{"compound": "S at the Σ5 symmetric tilt grain boundary on the (210) plane with [001] tilt axis in fcc Cu", "system": "0.86 nm² per solute atom", "method": "PBEsol", "remark": "the same calculation in r2SCAN missed its lab check", "segregation energy at the most stable site, relative to a substitutional site in bulk Cu (negative = favorable segregation) [eV]": -1.08}
{"compound": "interfacial Sn at coincident Cu(111)/Ti(0001)", "system": "substituting on the most compressed Cu site, one solute atom per 0.66 nm², matched at 4:3 surface cells, rotated by 30°, Ti strained by -0.6% and -0.6%", "method": "r2SCAN", "remark": "not checked against measurements; an idealized interface, with no sites tried inside the Ti", "segregation energy relative to a substitutional site in bulk Cu (negative = favorable segregation) [eV]": -0.09}
{"compound": "palladium at the coincidence-lattice interface of copper (111) with the tantalum-terminated (0001) face of WC-type TaN", "system": "solute coverage 1 atom per 0.66 nm², 4:3 coincidence cell, 30° rotation, TaN strained -0.6% and -0.6%", "method": "RPBE", "remark": "not checked against measurements; an idealized interface, with no sites tried inside the TaN", "segregation energy at the most stable site, relative to a substitutional site in bulk Cu (negative = favorable segregation) [eV]": -0.22}
{"compound": "S at the coincidence interface of Cu(001) with TiN(001)", "system": "one solute atom per 0.83 nm², matched at 13:9 surface cells, rotated by 33.7°, TiN strained by 1.5% and 1.5%", "method": "RPBE", "remark": "not checked against measurements; an idealized interface, with no sites tried inside the TiN", "segregation energy at the most stable site, relative to a substitutional site in bulk Cu (negative = favorable segregation) [eV]": -1.29}
{"compound": "Pd at the Cu(111)/α-quartz SiO2(0001) coincidence interface with O-terminated SiO2", "system": "substituting on the most compressed Cu site, one solute atom per 0.66 nm², matched at 4:1 surface cells, rotated by 0°, SiO2 strained by 2.8% and 2.8%", "method": "r2SCAN", "remark": "not checked against measurements; an idealized interface, with no sites tried inside the SiO2", "segregation energy relative to a substitutional site in bulk Cu (negative = favorable segregation) [eV]": 0.08}
{"compound": "Ru segregant at the Al-terminated Cu(111)/α-Al2O3(0001) coincidence interface", "system": "solute at an Cu site, 1.7 Å from the interface plane, 0.72 nm² of interface per solute atom, matching 13:4 surface unit cells, rotated 13.9°, Al2O3 at -4.2% and -4.2% strain", "method": "r2SCAN", "remark": "not checked against measurements; an idealized interface, with no sites tried inside the Al2O3; the cell's two interfaces act on each other across the thin layer", "segregation energy relative to a substitutional site in bulk Cu (negative = favorable segregation) [eV]": 0.18}
{"compound": "Ru at the coincidence interface of Cu(111) with Si-terminated 3C-SiC(111)", "system": "substituting for Cu 1.0 Å from the interface plane, one solute atom per 0.72 nm², matched at 13:9 surface cells, rotated by 13.9°, SiC strained by -1.4% and -1.4%", "method": "r2SCAN", "remark": "not checked against measurements; an idealized interface, with no sites tried inside the SiC", "segregation energy relative to a substitutional site in bulk Cu (negative = favorable segregation) [eV]": -1.02}
{"compound": "S at the coincidence interface of Cu(111) with two sheets of graphene", "system": "one solute atom per 0.66 nm², matched at 12:13 surface cells, rotated by 16.1°, graphene strained by -1.5% and -1.5%", "method": "rev-vdW-DF2", "remark": "not checked against measurements; an idealized interface, with no sites tried inside the graphene", "segregation energy at the most stable site, relative to a substitutional site in bulk Cu (negative = favorable segregation) [eV]": -1.26}